GGA-PBE predicts that Ni2PdPt3Co2 (space group Pmm2) has a formation energy of 0.0 eV per atom. GGA-PBEsol gives WGeSi (space group Cmmm) a formation energy of -0.2 eV per atom. GGA-PBE predicts that MnRuO3 (space group R3c) has a calculated band gap of 0.0 eV. PBE0@PBE predicts that a sheet of Bi2Se2Te (two layers, parallel, Se over Se) has an ionization potential of 6.3 eV. r²SCAN gives CoCuAl2 (space group P4/mmm) a density of states within about 0.4 eV of the Fermi level of 0.285 states/eV per atom, a spin polarisation near the Fermi level of 1.59 % and a largest spin moment on one atom of 0.725 μB. LDA gives rock-salt NaCl (space group Fm-3m) a hole mass (harmonic mean over directions) of 1.185 m_e. GGA-PBEsol predicts that GaIn2As2Sb (space group P3m1) has a formation energy of -0.1 eV per atom. SevenNet-0 (machine-learned potential) predicts that CdAlGaS4 (space group I-4) (1 + 1 superlattice) has a formation energy of -0.8 eV per atom. RPBE gives Mo2SSe3 (space group P3m1) a calculated band gap of 0.7 eV. GGA-PBEsol gives HfZrPd2Sn2 (space group P-4m2) (2 + 2 superlattice) a volume of 21 Å³ per atom. EAM (force field) predicts that PtFeNi6 (space group R-3m) (superlattice with 2/2 periodicity) has a volume of 11 Å³ per atom. r²SCAN predicts that GaAlN2 (space group P-4m2) (superlattice with 2/2 periodicity) has a volume of 11 Å³ per atom. BLYP gives CuCoTi2 (space group P4/nmm) a net magnetic moment of 0.3 μB per atom. HSEsol predicts that a free-standing 2D crystal of MoSTe (bilayer, 180° twist, S on top of Te) has a calculated band gap of 0.4 eV. PBE+D3(BJ) gives a sheet of ZrSeTe (two layers, parallel, Te over a hollow) a binding energy of the two layers of 0.457 J/m². PBE+D3 predicts that SrBaO4 (space group Pmmn) (superlattice with 2/2 periodicity) (remark: doubtful) has a hole mass (harmonic mean over directions) of 3.354 m_e.